{"formula": "YLu3Zr2P6", "sg": "Amm2", "case": "-0.75% biaxial strain in the (010) plane", "xc": "PBEsol", "remark": "without LO-TO splitting", "highest Γ-point phonon frequency [cm^-1]": 364}
{"formula": "ordered Mg0.75Zn0.25O", "sg": "P3m1", "xc": "WC", "volume [Å^3/atom]": 12.1}
{"formula": "Cs4SeS5", "sg": "Cm", "xc": "PBEsol", "remark": "doubtful", "direction-averaged optical dielectric constant": 4.429, "static refractive index n(0) averaged over directions": 2.105}
{"formula": "MoIr", "sg": "P-6m2", "xc": "PBEsol", "(ρλ)_ab [10⁻¹⁶ Ω m²]": 5.956, "ρ0 × λ (∥ c) [10⁻¹⁶ Ω m²]": 5.649}
{"formula": "Li3NbS3Te", "sg": "R3m", "case": "ε_biax = +1% in the (0001) plane", "xc": "PBEsol", "lowest zone-center optical phonon frequency (negative if imaginary) [cm^-1]": 54.94, "direction-averaged optical dielectric constant": 3.608, "static refractive index n(0) averaged over directions": 1.899, "refractive index difference ne − no": 0.100}
{"formula": "PdSi2", "sg": "I4/mcm", "xc": "HSE06", "volume [Å^3/atom]": 14.7}
{"formula": "LaSc2Ga3", "sg": "P4/mmm", "xc": "HISS", "lowest zone-center optical phonon frequency (negative if imaginary) [cm^-1]": 78.58}
{"formula": "In4AlSb5", "sg": "I-4m2", "case": "+2.25% shear strain between [110] and [001]", "xc": "r²SCAN", "elastic strain energy [meV atom⁻¹]": 1.674, "stress in shear [GPa]": 0.702}
{"formula": "L12 Au3Cu", "case": "strained +2.4% in shear between [110] and [001]", "xc": "PBEsol", "elastic strain energy [meV atom⁻¹]": 0.440, "stress in shear [GPa]": 0.799}
{"formula": "Heusler AuAgZn2", "xc": "r²SCAN", "EPC constant λ": 0.455, "average distance an electron travels between collisions at room temperature [nm]": 13.62}
{"formula": "Ga2Al5P4Sb3", "sg": "R3m", "xc": "r²SCAN", "unit-cell parameter a [Å]": 4.074, "lattice parameter c [Å]": 70.17, "mass per unit volume [g/cm3]": 3.771, "mean nearest-neighbour (NN) spacing [Å]": 2.441, "shortest Sb–neighbor distance in the first coordination shell [Å]": 2.566, "distance from Sb to its farthest first-shell neighbor [Å]": 2.657}
{"formula": "Sr4GeTeI2", "sg": "P2/m", "xc": "HISS", "calculated minimum vertical band gap [eV]": 0.784}
{"formula": "magnesium boron nitride", "sg": "P4/mmm", "case": "-1.2% [001] uniaxial strain", "xc": "r²SCAN", "calculated minimum vertical band gap [eV]": 0.753}
{"formula": "H2Sn2SOI2", "sg": "Cm", "xc": "r2SCAN+rVV10", "CBM effective mass [m0]": 0.42}
{"formula": "NaAlS2", "sg": "R-3m", "xc": "PBEsol", "static dielectric constant": 11.6}
{"formula": "infinite-layer SrCuO2", "sg": "P4/mmm", "xc": "AM05", "density of states N(E) averaged over approximately EF ± 0.2 eV [states/eV per atom]": 0.183, "avg. Fermi velocity vF [10⁵ m/s]": 6.601}
{"formula": "HfPt2", "sg": "I4/mmm", "xc": "LDA (VWN)", "density of states N(E) averaged over approximately EF ± 0.2 eV [states/eV per atom]": 0.568, "avg. Fermi velocity vF [10⁵ m/s]": 4.181}
{"formula": "Y2SiS", "sg": "R-3m", "xc": "PET-OMAD-S (machine-learned potential)", "lowest zone-center optical phonon frequency (negative if imaginary) [cm^-1]": 139.2}
{"formula": "rock-salt cadmium(II) oxide", "case": "+2.4% biaxial strain in (001), no Poisson relaxation", "xc": "HISS", "remark": "doubtful", "calculated band gap [eV]": 1.68, "experiment": "unstrained CdO (rock-salt, Fm-3m): band gap 0.8 eV (298 K, indirect)"}
{"formula": "KCa2InCl6", "sg": "R3", "xc": "HLE17", "calculated minimum vertical band gap [eV]": 4.871}
{"formula": "NbAg2Cu", "sg": "P4/mmm", "xc": "HSE06", "density of states N(E) averaged over approximately EF ± 0.2 eV [states/eV per atom]": 0.301, "spin polarization P close to the Fermi level [%]": -17.19, "largest atomic spin magnetic moment [Bohr magnetons]": 2.033}
{"formula": "PdAuAgCu", "sg": "I-4m2", "xc": "optPBE-vdW", "heat of formation [eV atom⁻¹]": -0.08}
{"formula": "AsH", "sg": "Cm", "xc": "rev-vdW-DF2", "mass per unit volume [g/cm3]": 3.837, "β (conventional cell) [°]": 90.18}
{"formula": "RbTaOBr4", "sg": "C2", "xc": "HSE06+D3(BJ)", "CBM effective mass [m0]": 1.17}